compound & symmetry & system & functional & remark & result \\
\hline
Hg$_{0.257}$Zn$_{0.743}$Se & F$\bar{4}$3m & chemically disordered alloy & HSE06 & - & bandgap calculated with spin–orbit coupling (SOC) 1.49 eV; calculated band-gap bowing 0.98 eV \\
monoclinic ZrO2 & P21/c & C on O's site next to Ti on Zr's site & PBE0 & the host may rearrange around C_O(+4) & complex binding energy for C$_\text{O}$[4+] + Ti$_\text{Zr}$[0] -> (C$_\text{O}$–Ti$_\text{Zr}$)[4+] (isolated defects minus complex) 1.07 eV \\
tetragonal Sr$_4$As$_2$O & I4/mmm & self-trapped hole polaron & r2SCAN+rVV10 & no self-trapped carrier was found & energy gain upon self-trapping 0.00 eV \\
BaZnMo2O8 & P-3m1 & (01-12) surface, ending in 2 O over O, from the bulk band edges & HSE06 & - & electron affinity χ 3.05 eV \\